[GFN1-xTB (tight binding)] Mo3ReS6Se2 [Pmm2], neutral S-on-Se antisite, 24-atom cell (remark: doubtful: it relaxed to a cell whose proportions differ from the given one's by over 8%): DOS near EF (about ±0.4 eV) = 0.183 states/eV per atom
[AM05+U] BaSrTiSnO6 [F-43m] (remark: doubtful: the cell and its end members may not have kept one structure): mixing energy relative to Ba₂TiSnO₆ and Sr₂TiSnO₆ in the Fm3̄m structure = 3.700 meV atom⁻¹
[r²SCAN] ordered Ta₂W₀.₅Mo₂.₅ (110) surface [P4/mmm, no. 123], 6.8 Å thick film: electron work function = 4.70 eV
[r²SCAN] TiHf₂NbO₈ [Cmmm, no. 65], neutral O vacancy defect (next to 2 Hf and 1 Ti), supercell size: 24 atoms: net spin magnetic moment per cell = 2 μB, highest spin moment of any atom = 0.676 μB
[r2SCAN+rVV10] Sr3SeTe2 [P-3m1], neutral Se vacancy, 24-atom cell, from the pure elements: E_f = 5.23 eV
[HSE] Ti₄AuIn₃ (110) surface [P4/mmm, no. 123], 4.2 Å thick film: DOS near EF (about ±0.2 eV) = 0.869 states/eV per atom
[rVV10] 1T-TaS₂, Sn on the Ta site, substituted fraction x = 1/18 (remark: doubtful: the cells may differ in a second way, such as a distortion that only some of them made, so their differences needn't come from the stated change): DOS near EF (about ±0.4 eV) = 0.456 states/eV per atom
[mBEEF] Mg4SeTe3 [R3m], Bi substituting for Se, 1 in 4 (remark: doubtful: it includes the strain energy of another functional's geometry): substitution energy E_sub = 3.53 eV